Crystal  Case  Method  Remark  ¹¹⁵In quadrupolar coupling constant C_Q [MHz]
amorphous InGaZnO4 quenched at 270 K/ps  In atom (bonded to 5 O; 3.97 Å from the defect) at an O vacancy holding two H (charge 0; as two H on metals; the missing O was bonded to 2 In and 2 Zn; nearest metals Zn at 1.8 Å, Zn at 2.0 Å, In at 2.2 Å, Ga at 3.4 Å and Ga at 3.5 Å)  LAK on r2SCAN geometries  such values missed their lab check, which had only other elements; a learned potential made the glass; includes a lasting rearrangement of the glass  274